HSE06 predicts that the F–P complex (F<sub>N</sub>–P<sub>N</sub>) in wurtzite GaN (space group P6<sub>3</sub>mc) (most stable configuration of each charge state) (remark: its two charges lie on unlike sites or axes; not checked against measurements) has a defect level E(+2/0) − E<sub>v</sub>, hydrostatic strain with ΔV/V₀ = -1.5% of 2.280 eV, a defect level E(+2/0) − E<sub>v</sub>, hydrostatic strain with ΔV/V₀ = +1.5% of 2.298 eV, an ε(+2/0) − E<sub>VBM</sub> at -2% biaxial (001) strain of 2.092 eV, an ε(+2/0) − E<sub>VBM</sub> at +2% biaxial (001) strain of 2.319 eV, an ε(+2/0) − E<sub>VBM</sub> for the lowest-energy orientation under [100] uniaxial stress at -1% strain of 2.174 eV and an ε(+2/0) − E<sub>VBM</sub> for the lowest-energy orientation under [100] uniaxial stress at +1% strain of 2.252 eV. HSE06 gives the Si–Si complex (Si<sub>Hf</sub>–Si<sub>Hf</sub>) in ferroelectric orthorhombic HfO<sub>2</sub> (most stable configuration of each charge state) (remark: its two charges lie on unlike sites or axes; not checked against measurements) a defect level E(0/-2) − E<sub>v</sub>, hydrostatic strain with ΔV/V₀ = -1.5% of 4.721 eV, a defect level E(0/-2) − E<sub>v</sub>, hydrostatic strain with ΔV/V₀ = +1.5% of 4.343 eV, an ε(0/-2) − E<sub>VBM</sub> at -2% biaxial (001) strain of 4.741 eV, an ε(0/-2) − E<sub>VBM</sub> at +2% biaxial (001) strain of 4.415 eV, an ε(0/-2) − E<sub>VBM</sub> under [100] uniaxial stress at -1% strain of 4.499 eV and an ε(0/-2) − E<sub>VBM</sub> under [100] uniaxial stress at +1% strain of 4.562 eV. HSE06 gives Hg substituting for Al in corundum (Al<sub>2</sub>O<sub>3</sub>) (most stable configuration of each charge state) (remark: the supercell may bias an open shell's anisotropy; not checked against measurements) a defect level E(0/-1) − E<sub>v</sub>, hydrostatic strain with ΔV/V₀ = -1.5% of 1.901 eV, a defect level E(0/-1) − E<sub>v</sub>, hydrostatic strain with ΔV/V₀ = +1.5% of 1.829 eV, an ε(0/-1) − E<sub>VBM</sub> at -2% biaxial (001) strain of 1.978 eV, an ε(0/-1) − E<sub>VBM</sub> at +2% biaxial (001) strain of 1.561 eV, an ε(0/-1) − E<sub>VBM</sub> for the lowest-energy orientation under [100] uniaxial stress at -1% strain of 1.910 eV and an ε(0/-1) − E<sub>VBM</sub> for the lowest-energy orientation under [100] uniaxial stress at +1% strain of 1.840 eV. HSE06 gives Nb substituting for Zr in monoclinic ZrO<sub>2</sub> (most stable configuration of each charge state) (remark: the supercell may bias an open shell's anisotropy; not checked against measurements) a defect level E(+1/0) − E<sub>v</sub>, hydrostatic strain with ΔV/V₀ = -1.5% of 3.882 eV, a defect level E(+1/0) − E<sub>v</sub>, hydrostatic strain with ΔV/V₀ = +1.5% of 3.811 eV, an ε(+1/0) − E<sub>VBM</sub> at -2% biaxial (001) strain of 4.015 eV, an ε(+1/0) − E<sub>VBM</sub> at +2% biaxial (001) strain of 3.731 eV, an ε(+1/0) − E<sub>VBM</sub> under [100] uniaxial stress at -1% strain of 3.882 eV and an ε(+1/0) − E<sub>VBM</sub> under [100] uniaxial stress at +1% strain of 3.789 eV.